Simulation summary

Calculations on Fe8Ta3Mg in R3m with PBEsol yield a mean density of states in a window of roughly ±0.4 eV centred on EF of 1.020 states/eV per atom, a near-EF spin polarization of -11.04 % and a largest atomic spin magnetic moment of 1.613 Bohr magnetons.
With rev-vdW-DF2, we obtain for Hf4TiSe5Te5 in P3m1 (+1.5% uniaxial strain along [1-100], other dimensions held) a mean density of states in a window of roughly ±0.4 eV centred on EF of 0.332 states/eV per atom, an E_strained − E_unstrained of 1.698 meV atom⁻¹ and a uniaxial stress σ (positive in tension) of 1.386 GPa.
With r2SCAN, we obtain for Ni3IrTa3Si5 in R3m a mean density of states in a window of roughly ±0.4 eV centred on EF of 0.383 states/eV per atom.
Calculations on MnZn3Pt12 in Im-3m with PBEsol yield a mean density of states in a window of roughly ±0.4 eV centred on EF of 0.766 states/eV per atom, a near-EF spin polarization of 10.94 %, an arithmetic mean of the Voigt and Reuss shear moduli of 85.79 GPa, a Young's modulus E in the Hill approximation of 230.6 GPa, an elastic tensor component C11 of 324.3 GPa and an elastic tensor component C12 of 207.8 GPa.
Calculations on AlNi12As3 in P4/mmm with HSE06 yield a mean density of states in a window of roughly ±0.4 eV centred on EF of 0.421 states/eV per atom.
With TM, we obtain for WTa3As4 in Cc a mean density of states in a window of roughly ±0.4 eV centred on EF of 0.410 states/eV per atom.
Calculations on CrSb2 in Pnn2 with r2SCAN+rVV10 yield a mean density of states in a window of roughly ±0.4 eV centred on EF of 0.300 states/eV per atom and a largest atomic spin magnetic moment of 3.160 Bohr magnetons. As measured, CrSb2 (phase not stated) has an ordered moment of 1.94 μB (for Cr, 4 K, neutron diffraction).
With MS-PBEl, we obtain for Ga5Sr5Si in P-6m2 a mean density of states in a window of roughly ±0.4 eV centred on EF of 0.341 states/eV per atom.